ωB97X-D3(BJ) gives gaseous FeF2(CO)3 (name: tricarbonyldifluoroiron) a spin population of each coordinated CO from Hirshfeld analysis of 0.03.